Calculated properties

methylated amorphous SiO2 (a model of SiOCH), with 2.8 Si-CH3 and 1.4 OH per nm², carrying the product of O-H* + MoCl5 → O-MoCl4* + HCl, reaction MoCl4* + H2 → MoHCl3* + HCl, 1.45 nm² cell | rev-vdW-DF2//r²SCAN+rVV10 (remark: not checked against measurements; from a constrained structure, not a true saddle; one patch of a glass that a learned potential made; the reference surface relaxed to a lower form; the slab may have a lower form) | activation barrier from the adsorbed state 0.81 eV | apparent barrier (transition state vs. separated reactants) 0.78 eV
Si(100)-(2×1) slab fully Cl-capped at the dimers, one Cl per dimer atom, etch step (*Si)2(*SiCl)SiCl + Cl(g) → (*Si)2SiCl2 + *SiCl• (Cl• breaking the Si-Si dimer bond), cell area 1.18 nm² | r²SCAN+rVV10 (remark: this method missed its lab check on barriers; no saddle was found; semilocal DFT tends to lower or remove radicals' barriers) | transition-state energy relative to the initial state of the path 0.00 eV